Task: estimate the PBEsol result for Fr3CuAg2Sb2 in C2/m.
Answer: electron effective mass 0.29 m0

Q: What does PET-MAD-S 1.6 (machine-learned potential) give for a neutral Ga-on-Rh antisite in TaRhCuGa in F-43m (32-atom cell, from the pure elements)?
A: The formation enthalpy is 2.4 eV.

Task: estimate the N12 result for the (10-10) face of MoPd5 in P-62m (t_film = 8.3 Å).
Answer: work function 4.5 eV

Task: estimate the HSE06 result for Li substituting for Ag (next to 10 Ag and 2 Al) in Ag2Al in P2/m (1 in 16).
Answer: substitution energy -0.6 eV

Q: What does PBEsol give for the (110) face of CaPdBi in F-43m (t_film = 9.5 Å)?
A: The DOS near EF (about ±0.2 eV) is 0.662 states/eV per atom.

Task: estimate the PBEsol result for an Ag-on-Cu substitution (Ag(Cu)) in ZrCuGe2 in P4/nmm (1/8 substitution).
Answer: DOS near EF (about ±0.4 eV) 0.388 states/eV per atom

Task: estimate the r2SCAN result for IrRuPtNiSi4 in Ima2.
Answer: average volume per atom 13 Å3/atom

Task: estimate the PBEsol result for FeAu4 in I4/mmm (remark: without LO-TO splitting).
Answer: top zone-centre optical mode 224 cm-1

Task: estimate the r2SCAN result for a neutral Ta vacancy (site 2 of 3) in VTa3NbC5 in R3m (40-atom cell).
Answer: DOS near EF (about ±0.4 eV) 0.316 states/eV per atom

Task: estimate the PBEsol result for an In-on-Ga substitution (In(Ga)) in La3Ga4Cl in I4/mcm (1/16 substitution).
Answer: DOS near EF (about ±0.4 eV) 0.416 states/eV per atom

Task: estimate the PET-OMAD-S (machine-learned potential) result for the (001) face of IrAsTe in P2_13 (t_film = 9.2 Å).
Answer: specific surface energy 1.1 J/m^2

Task: estimate the PBEsol result for MgIn2S2Te2 in C2.
Answer: electron effective mass 0.17 m0